First-principles data

Ti4Ni2P3 (Amm2) | r2SCAN+SOC | electronic DOS in a window of about ±0.4 eV centered on the Fermi energy: 0.539 states/eV per atom
cubic Au12Ge (#204), Cu incorporated on the Au sublattice, doped with 8.33% copper | PBEsol+D3 | electronic DOS in a window of about ±0.4 eV centered on the Fermi energy: 0.335 states/eV per atom
HfMoSb (I4/mmm), neutral Hf-on-Mo antisite, 30-atom cell | r2SCAN | electronic DOS in a window of about ±0.4 eV centered on the Fermi energy: 0.338 states/eV per atom
Co3Si (P63/mmc), In substituting for Co, 1 in 18 | HSE06 | electronic DOS in a window of about ±0.4 eV centered on the Fermi energy: 0.416 states/eV per atom
tetragonal AgSb3Te4 (#139) | HISS | electronic DOS in a window of about ±0.4 eV centered on the Fermi energy: 0.357 states/eV per atom
hexagonal URuSn (#189) | LDA | electronic DOS in a window of about ±0.4 eV centered on the Fermi energy: 1.994 states/eV per atom | spin polarization ratio near the Fermi energy: 54.76 % | largest local spin magnetic moment μ_spin: 1.307 μB
orthorhombic ScTiN (#62) | r2SCAN | electronic DOS in a window of about ±0.4 eV centered on the Fermi energy: 0.722 states/eV per atom
Hf12ZrAl3 (P4/mmm), neutral Al-on-Hf antisite (site 2 of 5), 32-atom cell | rMS-RPBEl | electronic DOS in a window of about ±0.4 eV centered on the Fermi energy: 0.981 states/eV per atom
tetragonal Y5Pd4Ga (#123), neutral interstitial B atom, 40 atoms per supercell | r2SCAN+rVV10 | electronic DOS in a window of about ±0.4 eV centered on the Fermi energy: 0.551 states/eV per atom
monoclinic WSi7C8 (#6), N incorporated on the C sublattice (site 2 of 8), 1-in-16 replacement | PBEsol | electronic DOS in a window of about ±0.4 eV centered on the Fermi energy: 0.190 states/eV per atom
β-Ti3Au, Nb incorporated on the Au sublattice, 1-in-8 replacement | r2SCAN | electronic DOS in a window of about ±0.4 eV centered on the Fermi energy: 1.154 states/eV per atom
CdI2-type zirconium ditelluride, vanadium incorporated on the Zr sublattice, 1-in-9 replacement | r2SCAN+D3(BJ) | electronic DOS in a window of about ±0.4 eV centered on the Fermi energy: 0.307 states/eV per atom | spin polarization ratio near the Fermi energy: 30.89 % | total spin magnetic moment of the cell: 2.05 μB | largest local spin magnetic moment μ_spin: 2.099 μB